* Ge2SiH (P-1): r2SCAN+rVV10 volume per atom 18.0 Å³/atom
* AgSiBTe4 (I-4): r2SCAN+rVV10 magnetic moment 0.00 μ_B/atom
* Rh2CaRaH6 (P4/mmm): DFT-r2SCAN D_calc 7.10 g/cm^3, cohesive energy (E_coh) 3.35 eV atom⁻¹, density of states at the Fermi level 0.187 per eV per atom
* CsSbO2 (C2/c): DFT-HSE06 static dielectric constant κ 9.6
* AlAgTe2 (Pmc21): DFT-r2SCAN ΔEf -0.42 eV atom⁻¹
* AgMoO6As (Pnma): DFT-HSE06 calculated energy gap 3.17 eV
* TlLiSe (P4/nmm): r2SCAN+rVV10 volume per atom 23.6 Å³/atom
* Na7Pd3As2 (P-3m1): DFT-r2SCAN magnetic moment 0.00 μ_B/atom
* ZnP4 (P41212): DFT-r2SCAN ε_elec from r2SCAN 13.10
* LiTa3N4 (Pnnm): DFT-r2SCAN D_calc 12.48 g/cm^3, ΔE vs. competing phases 8 meV atom⁻¹, cohesive energy (E_coh) 6.95 eV atom⁻¹, density of states at the Fermi level 0.05 per eV per atom
* TlSe (Fm-3m): DFT-r2SCAN ΔEf -0.33 eV atom⁻¹; vs measured: TlSe (tetragonal, I4/mcm): formation enthalpy = -61.1 kJ/mol (298 K)
* BiBa4AsO (I4mm): r2SCAN+rVV10 magnetic moment 0.00 μ_B/atom